DFT results

At the r2SCAN+rVV10 level, BeO(101̄0) with an Au(001) overlayer (remark: this method failed a lab check: a work of adhesion's change between two substrates) shows a work of separation of 0.640 J/m², a work of adhesion (at most twice the metal's surface energy) of 0.637 J/m² and a contact angle of 123 degrees.

According to r2SCAN+rVV10, trigonal SnS₂(0001) with an orthorhombic Na₂PtO₂(001) overlayer has a work of separation of 0.613 J/m², a shortest distance across of 2.85 Å and an interface dipole of -2.34 eV.

According to r2SCAN+rVV10, anti-Ruddlesden-Popper Ca₄P₂O(101) with a tetragonal BaCu₂O₂(112) overlayer has a work of separation of 1.60 J/m², a shortest distance across of 2.19 Å and an interface dipole of 0.683 eV.

According to r2SCAN+rVV10, α-W(111) with an orthorhombic Pd₃Te₂(110) overlayer, coincidence cell 3 has a work of separation of 3.59 J/m², a shortest distance across of 2.60 Å and a contact potential of 0.697 eV.

According to r2SCAN+rVV10, double-layer LiSbO₂ has a work of separation of 0.274 J/m², a shear stiffness of 7.18 GPa/nm and a gap between the layers' outermost nuclei of 3.47 Å.

According to r2SCAN+rVV10, Au(111) on HfN(001) (rock salt structure) has a work of separation of 2.79 J/m², a contact angle of 0 degrees and a spacing of 2.56 Å.

At the r2SCAN+rVV10 level, cubic LaPb₃(110) with a rhombohedral Ni₃S₂(011̄2) overlayer shows a work of separation of 1.70 J/m², a shortest distance across of 2.51 Å and a contact potential of 1.75 eV.

According to r2SCAN+rVV10, rock-salt MgO(100) with a rock-salt KF(100) overlayer has a work of separation of 0.329 J/m², a shortest distance across of 2.15 Å and an interface dipole of -1.43 eV.

At the r2SCAN+rVV10 level, hexagonal Ru(101̄0) with a cubic Sc₃InN(100) overlayer shows a work of separation of 4.08 J/m², a shortest distance across of 2.15 Å and a contact potential of -1.53 eV.

According to r2SCAN+rVV10, trigonal Ge₂As₂Te₅(0001) with a D03 Fe₃Al(111) overlayer (remark: this method failed a lab check: work of separation) has a work of separation of 1.83 J/m².

At the r2SCAN+rVV10 level, R-3m NaHoS2(10-14) on Pm-3m BaSnO3(100) shows a work of separation of 2.07 J/m², a shortest distance across of 2.43 Å and an interface dipole of 0.810 eV.

According to r2SCAN+rVV10, trigonal Ge₂Sb₂Te₅(0001) with a HfO₂(010) (Pbca) overlayer has a work of separation of 0.409 J/m², a shortest distance across of 2.91 Å and an interface dipole of 0.620 eV.

According to r2SCAN+rVV10, cubic PbS(110) with a cuprite Cu₂O(110) overlayer has a work of separation of 1.58 J/m², a shortest distance across of 2.12 Å and an interface dipole of 0.321 eV.

According to r2SCAN+rVV10, trigonal Ge₂Sb₂Te₅(0001) with a face-centered cubic Ag(111) overlayer, coincidence cell 2 (remark: this method failed a lab check: work of separation) has a work of separation of 0.803 J/m².

According to r2SCAN+rVV10, LaOBr(001) with an Ag(111) overlayer (remark: this method failed a lab check: a work of adhesion's change between two substrates) has a work of separation of 0.370 J/m², a work of adhesion (at most twice the metal's surface energy) of 0.370 J/m² and a contact angle of 135 degrees.

According to r2SCAN+rVV10, monoclinic HfZrO₄(001) [ferroelectric hafnia (100)] with a hexagonal Ti(0001) overlayer, coincidence cell 3 (remark: this method failed a lab check: work of separation) has a work of separation of 3.37 J/m².

According to r2SCAN+rVV10, pyrite-type PdSb₂(100) with a monoclinic TaS₃(102̄) overlayer has a work of separation of 0.355 J/m², a shortest distance across of 2.50 Å and a contact potential of 0.102 eV.

At the r2SCAN+rVV10 level, rhombohedral Al₂O₃(0001) with a hexagonal PbI₂(0001) overlayer shows a work of separation of 0.347 J/m², a shortest distance across of 2.99 Å and an interface dipole of -1.22 eV.

At the r2SCAN+rVV10 level, tetragonal AgInS₂(101) with a hexagonal Nb₃Te₄(101̄0) overlayer (remark: this method failed a lab check: work of separation) shows a work of separation of 1.06 J/m².

According to r2SCAN+rVV10, α-BiTaO₄(010) with an α-CdP₂(100) overlayer has a work of separation of 0.937 J/m², a shortest distance across of 2.20 Å and an interface dipole of 1.20 eV.

At the r2SCAN+rVV10 level, cubic BaTe(100) with a trigonal Ti₃O(101̄0) overlayer (remark: this method failed a lab check: work of separation) shows a work of separation of 1.17 J/m².

According to r2SCAN+rVV10, CaZrO₃(001) with a Rh(001) overlayer (remark: this method failed a lab check: a work of adhesion's change between two substrates) has a work of separation of 1.70 J/m², a work of adhesion (at most twice the metal's surface energy) of 1.70 J/m² and a contact angle of 117 degrees.

At the r2SCAN+rVV10 level, hexagonal WS₂(0001) with a monoclinic XeF₄(102̄) overlayer shows a work of separation of 0.170 J/m², a shortest distance across of 3.00 Å and an interface dipole of 0.247 eV.

At the r2SCAN+rVV10 level, TiO₂(110) (P4₂/mnm) with a rutile RuO₂(110) overlayer (remark: this method failed a lab check: work of separation) shows a work of separation of 2.42 J/m².